DFT results

[DFT-HSE06] sapphire (Al2O3), Ta-for-Al substitution, charge -3, spin 1/2, about C1 symmetry, nucleus: Al with 5 O at 1.82 to 2.10 Å, 2.52 Å from the atom with the most spin (remark: this charge is never the stable one; the isotropic part lacks core polarization): principal ²⁷Al hyperfine value (smallest in size) = 65.3 MHz, principal ²⁷Al hyperfine value (middle in size) = 66.5 MHz, principal ²⁷Al hyperfine value (largest in size) = 82.2 MHz
[DFT-HSE06] wurtzite AlN (space group P63mc, No. 186), complex of a Hf-for-Al substitution and a S-for-N substitution, charge +1, spin 1/2, about Cs symmetry, nucleus: Al with 3 N at 1.85 to 1.86 Å and 1 S at 2.21 Å, 3.75 Å from the atom with the most spin, mean of 2 alike (remark: the isotropic part lacks core polarization): principal ²⁷Al hyperfine value (smallest in size) = 7.93 MHz, principal ²⁷Al hyperfine value (middle in size) = 8.31 MHz, principal ²⁷Al hyperfine value (largest in size) = 11.5 MHz